{"compound": "ordered GaAs0.8Sb0.2", "space_group": "Imm2, No. 44", "method": "DFT (r2SCAN)", "remark": "without LO-TO splitting", "highest Γ-point phonon frequency [cm⁻¹]": 264}
{"compound": "barium thallium tantalum oxide (Ba2TlTaO6)", "space_group": "Fm-3m, No. 225", "system": "-0.8% axial strain in the [001] direction", "method": "DFT (r2SCAN)", "remark": "without LO-TO splitting", "highest Γ-point phonon frequency [cm⁻¹]": 811}
{"compound": "TaCoCu4", "space_group": "F-43m", "method": "PET-OMat-S (machine-learned potential)", "remark": "without LO-TO splitting", "highest Γ-point phonon frequency [cm⁻¹]": 405}
{"compound": "Ta-Nb compound Ta4Nb3", "space_group": "P6/mmm, No. 191", "system": "biaxially strained by -2.4% in the (0001) plane", "method": "DFT (PBEsol)", "remark": "without LO-TO splitting", "highest Γ-point phonon frequency [cm⁻¹]": 356}